Computed values

Q: What does binary-encounter-Bethe (BEB) theory on Hartree-Fock orbitals with an ωB97M-V threshold give for gaseous BF2(OH) (name: difluoro(hydroxy)borane) (remark: not checked against measurements)?
A: The total electron-impact ionization cross section at 200 eV is 4.47 Å², the total electron-impact ionization cross section at 500 eV is 2.97 Å² and the total electron-impact ionization cross section at 1000 eV is 1.90 Å².

Q: What does binary-encounter-Bethe (BEB) theory on Hartree-Fock orbitals with an ωB97M-V threshold give for gaseous SnF4(NCMe) (name: (acetonitrile)tetrafluorotin) (remark: not checked against measurements; its ionization threshold is unsure)?
A: The total electron-impact ionization cross section at 200 eV is 10.5 Å², the total electron-impact ionization cross section at 500 eV is 6.73 Å² and the total electron-impact ionization cross section at 1000 eV is 4.24 Å².